DFT results

At the DFT (PBEsol) level, Cu2ZnGeTe4 (I-4) (-2% uniaxial strain along [100]) (remark: without LO-TO splitting) shows a maximum zone-center phonon frequency (no LO-TO splitting) of 213 1/cm.